Computed values

r²SCAN+U gives BaLa2Co3O9 (Cm) a nearest neighbours (Co–O) of 1.85 Å, a nearest neighbours (La–O) of 2.52 Å and a nearest neighbours (Ba–O) of 2.65 Å.